Formula & Case & Functional & Remark & Result \\
\hline
clean (0001) surface of ruthenium & reaction Ru(EtCp)(dmpd) → C14H19Ru* + H* (by C-H scission; Ru(EtCp)(dmpd) = (2,4-dimethylpentadienyl)(ethylcyclopentadienyl)ruthenium) at a full inhibitor layer of aniline (bound by aniline → C6H6N* + ½ H2; 1.9 per nm²), less one molecule per cell,, 1.57 nm² cell, gas at 10 Pa & transition-state theory on r2SCAN+rVV10 & not checked against measurements; with estimated vibrations & Arrhenius activation energy of the reaction from the adsorbed state (250 °C) 0.18 eV; log10 of the prefactor of the reaction from the adsorbed state in s⁻¹ (250 °C) 13.1; log10 of the rate constant of the reaction from the adsorbed state in s⁻¹ (250 °C) 11.4; log10 of the reverse rate constant in s⁻¹ (250 °C) 5.2; log10 of the reaction probability per collision (250 °C) 0.0 \\
a-SiO$_2$ (4.1 OH/nm²) & reaction O-H* + HfCl4 → O-HfCl3* + HCl at a full inhibitor layer of pivalic acid (bound by tBuCOOH + OH* → C5H9O2* + H2O; 2.8 per nm²), 1.45 nm² cell, gas at 10 Pa & transition-state theory on rev-vdW-DF2//r2SCAN+rVV10 & not checked against measurements; one patch of a glass that a learned potential made; the slab has a lower form; with estimated vibrations & Arrhenius activation energy of the reaction from the adsorbed state (250 °C) 0.55 eV; log10 of the rate constant of the reaction from the adsorbed state in s⁻¹ (250 °C) 7.8; log10 of the reverse rate constant in s⁻¹ (250 °C) 11.7; log10 of the reaction probability per collision (250 °C) -2.4 \\
a-Si$_3$N$_4$ slab terminated by NH$_2$ (4.3 nm⁻²) and NH (4.3 nm⁻²) & reaction N-H* + LaCp3 → N-La(C5H5)2* + CpH (LaCp3 = tris(cyclopentadienyl)lanthanum), 1.16 nm² cell, gas at 10 Pa & transition-state theory on ωB97M-V//r2SCAN+rVV10 & r2SCAN+rVV10 missed its lab check on sticking probabilities; crowded by its periodic images; its edge-sharing tetrahedra may be unusually reactive; one patch of a glass that a learned potential made; the slab has a lower form & Arrhenius activation energy of the reaction from the adsorbed state (250 °C) 1.06 eV; log10 of the rate constant of the reaction from the adsorbed state in s⁻¹ (250 °C) 3.1; log10 of the reverse rate constant in s⁻¹ (250 °C) 8.1; log10 of the reaction probability per collision (250 °C) -0.7 \\
clean (110) surface of molybdenum & reaction [C4H9O3P]H* + Hf(NMe2)4 → [C4H9O3P]Hf(NMe2)3* + HNMe2 (Hf(NMe2)4 = tetrakis(dimethylamido)hafnium) at a full inhibitor layer of butylphosphonic acid (bound by BuPO3H2 → PC4H10O3* + ½ H2; 5.9 per nm²), less one molecule per cell,, 1.54 nm² cell, gas at 10 Pa & transition-state theory on r2SCAN+rVV10 & not checked against measurements; a structure isn't fully relaxed; from a constrained structure, not a true saddle; the reference layer relaxed to a lower form; with estimated vibrations & Arrhenius activation energy of the reaction from the adsorbed state (250 °C) 3.99 eV; log10 of the prefactor of the reaction from the adsorbed state in s⁻¹ (250 °C) 9.1; log10 of the rate constant of the reaction from the adsorbed state in s⁻¹ (250 °C) -29.4; log10 of the reaction probability per collision (250 °C) -43.5 \\
clean (111) surface of copper & reaction [I]* + HfCl4 → Cl* + [I]HfCl3 at a full inhibitor layer of iodoethane (bound by EtI → C2H5* + I*; 2.7 per nm²), 1.48 nm² cell, gas at 10 Pa & transition-state theory on r2SCAN+rVV10 & not checked against measurements; from a constrained structure, not a true saddle; the products lie above the transition state; the top may be a constrained point on the way into the layer; with estimated vibrations & Arrhenius activation energy of the reaction from the adsorbed state (250 °C) 0.34 eV; log10 of the prefactor of the reaction from the adsorbed state in s⁻¹ (250 °C) 12.4; log10 of the rate constant of the reaction from the adsorbed state in s⁻¹ (250 °C) 9.2; log10 of the reaction probability per collision (250 °C) -9.2 \\
amorphous MoO$_3$ with 4.1 OH/nm² (model of the native oxide on Mo) & reaction O-H* + MoO2Cl2 → O-MoO2Cl* + HCl at a full inhibitor layer of (dimethylamino)trimethylsilane (bound by SiMe3(NMe2) + H* → SiC3H9* + C2H7N; 2.7 per nm²), 1.46 nm² cell, gas at 10 Pa & transition-state theory on rev-vdW-DF2//r2SCAN+rVV10 & not checked against measurements; a surface atom is drawn up, over an unknown barrier; from a constrained structure, not a true saddle; one patch of a glass that a learned potential made; the products lie above the transition state; with estimated vibrations & Arrhenius activation energy of the reaction from the adsorbed state (400 °C) 0.29 eV; log10 of the rate constant of the reaction from the adsorbed state in s⁻¹ (400 °C) 11.0; log10 of the reaction probability per collision (400 °C) -5.2 \\
amorphous Al2O3 with 7.2 OH per nm² & reaction O-H* + GaMe3 → O-GaMe2* + CH4 (GaMe3 = trimethylgallium) at a full inhibitor layer of (dimethylamino)trimethylsilane (bound by SiMe3(NMe2) + H* → SiC3H9* + C2H7N; 2.7 per nm²), less one molecule per cell,, 1.11 nm² cell, gas at 10 Pa & transition-state theory on optB88-vdW//r2SCAN+rVV10 & not checked against measurements; one patch of a glass that a learned potential made; the slab has a lower form; with estimated vibrations & Arrhenius activation energy of the reaction from the adsorbed state (250 °C) 0.39 eV; log10 of the rate constant of the reaction from the adsorbed state in s⁻¹ (250 °C) 9.4; log10 of the reverse rate constant in s⁻¹ (250 °C) -6.9; Arrhenius activation energy of desorption of the gaseous product (250 °C) 0.24 eV; log10 of the rate constant of desorption of the gaseous product in s⁻¹ (250 °C) 10.1; log10 of the reaction probability per collision (250 °C) 0.0 \\
a-HfO$_2$ (6.7 OH/nm²) & reaction O-H* + HfI4 → O-HfI3* + HI at a full inhibitor layer of trimethoxy(propyl)silane (bound by Si(nPr)(OMe)3 + H* → SiC5H13O2* + CH4O; 2.5 per nm²), less one molecule per cell,, 1.19 nm² cell, gas at 10 Pa & transition-state theory on optB88-vdW//r2SCAN+rVV10 & not checked against measurements; from a constrained structure, not a true saddle; one patch of a glass that a learned potential made; the constraint may raise the top; the true top may be higher; with estimated vibrations & Arrhenius activation energy of the reaction from the adsorbed state (250 °C) 1.06 eV; log10 of the rate constant of the reaction from the adsorbed state in s⁻¹ (250 °C) 2.9; log10 of the reaction probability per collision (250 °C) -1.1 \\